First-principles data

reaction Rh(CH2CHCHCH2)(Cp)* → Rh(Cp)* + CH2CHCHCH2* on Rh(111) precovered with 7.6 CO per nm², surface cell area 1.57 nm²
functional: rev-vdW-DF2
remark: a lower path may have been missed; DFT didn't follow the whole path
Rh-C distance in the transition state (breaking bond): 2.07 Å
magnitude of the transition state's imaginary frequency (rigid slab): 28 cm-1
net Bader charge on the adsorbate in the transition state: 0.55 e
zero-point correction to the forward barrier: -0.03 eV